When Mo solute in Ni₂Al₃ (space group P3̄m1) (chemical potentials bounded by the elemental phases or spontaneous vacancy formation, competing compounds not considered) is calculated with DFT (r2SCAN) (remark: this method missed its lab check; this route is in doubt), the activation energy for Ni-vacancy-mediated diffusion at equilibrium under Ni-rich conditions, referenced to the most stable site is 5.68 eV, the equilibrium activation energy for diffusion by the Al vacancy mechanism, relative to its most stable site (Ni-rich limit) is 2.89 eV, the equilibrium activation energy for diffusion by the Ni vacancy mechanism, relative to its most stable site (Al-rich limit) is 2.11 eV and the activation energy for Al-vacancy-mediated diffusion at equilibrium under Al-rich conditions, referenced to the most stable site is 4.64 eV.
We ran optB86b-vdW on r2SCAN geometries on dissolved Pd in Ni3Si (space group Pm-3m) (rich limits set by the pure elements or spontaneous vacancies, ignoring other compounds) (remark: the same calculation in r2SCAN missed its lab check; this route is in doubt) and found that its activation energy for Ni-vacancy-mediated diffusion at equilibrium under Ni-rich conditions, referenced to the most stable site is 2.49 eV and its equilibrium activation energy for diffusion by the Ni vacancy mechanism, relative to its most stable site (Si-rich limit) is 1.88 eV.